First-principles data

| Formula | System | Functional | Remark | Transition-state energy relative to that on the clean surface, both referenced to the gas phase [eV] |
|---|---|---|---|---|
| the reaction Mo(C6H6)(CO)3* → Mo(CO)3* + C6H6* on Mo(110) precovered with 9.1 NH per nm² | 1.75 nm² cell | rev-vdW-DF2 | this method missed its lab check on clean surfaces' barriers; counts from the reactant's rearranged layer; the top may be too high, as its layer is in a higher form than the reactant's; only an estimate, as no saddle converged; the clean surface's value is doubtful | 2.54 |
| the reaction Rh(hfac)(CO)2* → Rh(hfac)(CO)* + CO* on Rh(111) precovered with 11.4 Al per nm² | 1.57 nm² cell, hfac: hexafluoroacetylacetonate | rev-vdW-DF2 | this method missed its lab check on clean surfaces' barriers; the layer has a lower arrangement that the search missed; the surface itself rearranges; the search may have missed a lower arrangement of the layer; it binds differently on the clean surface | -1.81 |